| Formula | Space group | Case | Functional | Remark | Result |
|---|---|---|---|---|---|
| hexagonal lanthanum oxide | P-3m1, #164 | -1% uniaxial strain along [11-20] | BLYP | doubtful | electron band mass 1.44 m_e |
| Cd2Sn2PSb3 | C2, #5 | -2.4% biaxial strain in the (001) plane | MACE-MPA-0+D3(BJ) (machine-learned potential) | - | cell volume per atom 31.1 Å3/atom |
| MgSc5Cu3Ni3 | Imm2, #44 | - | MS-B86bl | - | theoretical band gap Eg 0.00 eV |
| Mg4RuCu3 | P4/mmm | on the lattice of Mg4RuAg3 | r2SCAN | - | density of states within about 0.2 eV of the Fermi energy 0.610 states/eV per atom |
| RuCo2IrRh2Al6 | Fmm2, #42 | - | PBEsol | - | formation enthalpy -0.85 eV atom⁻¹ |
| ordered Mg0.25Cd0.75O | Cmmm, #65 | Imma order | PBEsol | - | formation enthalpy -1.44 eV atom⁻¹ |
| Al3In3Se2S4 | P1, #1 | - | PET-OMAD-S (machine-learned potential) | - | B0 35 GPa |
| TaNi3AlGa | Pmm2, #25 | - | MACE-MPA-0 (machine-learned potential) | - | cell volume per atom 12.9 Å3/atom |
| Sc5HfN5 | C2/m, #12 | at 6 GPa | r2SCAN+SOC | - | density of states within about 0.4 eV of the Fermi energy 0.270 states/eV per atom |
| SrMnSb2 | P4/nmm, #129 | - | TPSS | - | magnetic moment per atom 0.00 Bohr magnetons per atom |
| Sr2TiPtO6 | P4/mbm, #127 | - | optB88-vdW | doubtful: it includes the strain energy of another functional's geometry | relative energy E_rel (reference: I4/m ordering) 5.913 meV atom⁻¹ |
| C7H5AtO2 | P21, #4 | - | LDA | - | electron band mass 4.30 m_e |
| CsUAuTe3 | Cmcm | +2.4% biaxial strain in the (010) plane | PBEsol+SOC | - | magnetic moment per atom 0.27 Bohr magnetons per atom |
| BaCeAuTe3 | Cmcm, #63 | - | PBEsol | - | formation enthalpy -1.19 eV atom⁻¹ |
| Sc3InAlN5 | R3m, #160 | - | LAK | - | electron band mass 0.52 m_e |
| CaMgCo4 | F-43m, #216 | - | PBEsol+SOC | - | magnetic moment per atom 0.92 Bohr magnetons per atom |
| Ca3Nb2O8 | R-3m, #166 | - | MS2 | - | theoretical minimum direct energy gap 4.465 eV |
| Nb3Ni2 | P63/mmc, #194 | +3.38% shear strain between [11-20] and [0001] | vdW-DF2 | - | density of states within about 0.2 eV of the Fermi energy 1.292 states/eV per atom |
| Be3Hg3SeTe5 | P3m1, #156 | +2% uniaxial strain along [0001], other dimensions held | MN12-SX | - | theoretical minimum direct energy gap 0.242 eV |
| NiGe4 | P3121, #152 | +2% biaxial strain in the (0001) plane | r2SCAN | - | cell volume per atom 17.1 Å3/atom |
| yttrium chloride | Pmmn, #59 | - | PBEsol | - | theoretical band gap Eg 3.46 eV |
| HgZnSeTe | R3m | - | Stillinger-Weber (force field) | - | wavenumber of the lowest-lying optical phonon at the Brillouin zone centre (negative if imaginary) 56.52 cm⁻¹ |
| MgMnSe2 | P-4m2, #115 | at 1.5 GPa | LMBJ | - | magnetic moment per atom 1.25 Bohr magnetons per atom |
| ordered SnS0.5Se0.5 | Pmc21, #26 | - | r2SCAN+rVV10 | - | harmonic average of the effective mass of holes over crystal directions 0.539 m_e |